Computed values

gas-phase reaction Ir(CH2CHCH2)(CO)3 → Ir(CH2CHCH2)(CO)2 + CO / a collision-limit estimate on ωB97M-V//PBE0-D3(BJ) with Lindemann falloff (remark: not checked against measurements) / common logarithm of an upper bound to k in s⁻¹ at 300 °C, N<sub>2</sub> bath gas at 100 Pa: 6.6
gas-phase reaction PtCl2(CO)2 → PtCl2(CO) + CO / a collision-limit estimate on ωB97M(2)//PBE0-D3(BJ) with Lindemann falloff (remark: not checked against measurements) / common logarithm of an upper bound to k in s⁻¹ at 300 °C, N<sub>2</sub> bath gas at 100 Pa: 0.0
gas-phase reaction SiH3N(C(CH3)(NCH(CH3)2))(CH(CH3)2) → SiH3N(C(CH3)(NCH(CH3)2))(CHCH3) + CH3 / a collision-limit estimate on ωB97M-V//PBE0-D3(BJ) with Lindemann falloff (remark: not checked against measurements) / common logarithm of an upper bound to k in s⁻¹ at 300 °C, N<sub>2</sub> bath gas at 100 Pa: -9.6
the gas-phase reaction Ru(CH3)Cp(CO)2 → RuCp(CO)2 + CH3 / a collision-limit estimate on r2SCAN-D4//PBE0-D3(BJ) with Lindemann falloff (remark: not checked against measurements) / common logarithm of an upper bound to k in s⁻¹ at 300 °C, N<sub>2</sub> bath gas at 100 Pa: -1.0